{"compound": "Ca(SH)Br", "space_group": "P63mc", "method": "r2SCAN+rVV10", "mean net atomic charge of Ca from Bader analysis [e]": 1.56, "mean net atomic charge of H from Bader analysis [e]": 0.02, "mean net atomic charge of S from Bader analysis [e]": -0.79, "mean net atomic charge of Br from Bader analysis [e]": -0.79}
{"compound": "Ba6NiAu2", "space_group": "Pnnm", "method": "DFT (r2SCAN)", "mean net atomic charge of Ba from Bader analysis [e]": 0.85, "mean net atomic charge of Ni from Bader analysis [e]": -1.67, "mean net atomic charge of Au from Bader analysis [e]": -1.71}
{"compound": "GdPb3", "space_group": "Pm-3m", "method": "DFT (r2SCAN)", "mean net atomic charge of Gd from Bader analysis [e]": 1.41, "mean net atomic charge of Pb from Bader analysis [e]": -0.47}
{"compound": "KBaPb4", "space_group": "F-43m", "method": "DFT (r2SCAN)", "mean net atomic charge of K from Bader analysis [e]": 0.73, "mean net atomic charge of Ba from Bader analysis [e]": 1.23, "mean net atomic charge of Pb from Bader analysis [e]": -0.49}
{"compound": "Sr2InRuO6", "space_group": "Fm-3m", "method": "DFT (r2SCAN)", "mean net atomic charge of Sr from Bader analysis [e]": 1.65, "mean net atomic charge of In from Bader analysis [e]": 2.03, "mean net atomic charge of Ru from Bader analysis [e]": 2.17, "mean net atomic charge of O from Bader analysis [e]": -1.25}
{"compound": "Ag2ThF6", "space_group": "Immm", "method": "DFT (r2SCAN)", "mean net atomic charge of Ag from Bader analysis [e]": 0.82, "mean net atomic charge of Th from Bader analysis [e]": 3.02, "mean net atomic charge of F from Bader analysis [e]": -0.78}
{"compound": "Ba3Er2O5Cl2", "space_group": "I4/mmm", "method": "DFT (r2SCAN)", "mean net atomic charge of Ba from Bader analysis [e]": 1.56, "mean net atomic charge of Er from Bader analysis [e]": 2.11, "mean net atomic charge of O from Bader analysis [e]": -1.45, "mean net atomic charge of Cl from Bader analysis [e]": -0.82}
{"compound": "U3Rh4Sn13", "space_group": "Pm-3n", "method": "DFT (r2SCAN)", "mean net atomic charge of U from Bader analysis [e]": 1.43, "mean net atomic charge of Rh from Bader analysis [e]": -1.02, "mean net atomic charge of Sn from Bader analysis [e]": -0.02}
{"compound": "C4H7NO4 (aspartic acid)", "space_group": "P21", "method": "r2SCAN+rVV10", "mean net atomic charge of C from Bader analysis [e]": 0.94, "mean net atomic charge of H from Bader analysis [e]": 0.35, "mean net atomic charge of O from Bader analysis [e]": -1.26, "mean net atomic charge of N from Bader analysis [e]": -1.18}
{"compound": "Ca10(PO4)6S", "space_group": "P-3", "method": "DFT (r2SCAN)", "mean net atomic charge of Ca from Bader analysis [e]": 1.65, "mean net atomic charge of P from Bader analysis [e]": 3.87, "mean net atomic charge of O from Bader analysis [e]": -1.59, "mean net atomic charge of S from Bader analysis [e]": -1.50}
{"compound": "PtInAl", "space_group": "Pnma", "method": "DFT (r2SCAN)", "mean net atomic charge of Pt from Bader analysis [e]": -2.57, "mean net atomic charge of In from Bader analysis [e]": 0.66, "mean net atomic charge of Al from Bader analysis [e]": 1.91}
{"compound": "InTaSe2", "space_group": "P-6m2", "method": "DFT (r2SCAN)", "mean net atomic charge of In from Bader analysis [e]": 0.42, "mean net atomic charge of Ta from Bader analysis [e]": 1.50, "mean net atomic charge of Se from Bader analysis [e]": -0.96}
{"compound": "Zn2AsCl", "space_group": "I-42d", "method": "DFT (r2SCAN)", "mean net atomic charge of Zn from Bader analysis [e]": 0.73, "mean net atomic charge of As from Bader analysis [e]": -0.78, "mean net atomic charge of Cl from Bader analysis [e]": -0.68}
{"compound": "ScCo6Sn6", "space_group": "P6/mmm", "method": "DFT (r2SCAN)", "mean net atomic charge of Sc from Bader analysis [e]": 1.46, "mean net atomic charge of Co from Bader analysis [e]": -0.21, "mean net atomic charge of Sn from Bader analysis [e]": -0.03}
{"compound": "TiCu2Au3", "space_group": "P4/mmm", "method": "DFT (r2SCAN)", "mean net atomic charge of Ti from Bader analysis [e]": 1.47, "mean net atomic charge of Cu from Bader analysis [e]": 0.34, "mean net atomic charge of Au from Bader analysis [e]": -0.72}
{"compound": "Bi2Ru2O7", "space_group": "Fd-3m", "method": "DFT (r2SCAN)", "mean net atomic charge of Bi from Bader analysis [e]": 2.00, "mean net atomic charge of Ru from Bader analysis [e]": 1.86, "mean net atomic charge of O from Bader analysis [e]": -1.10}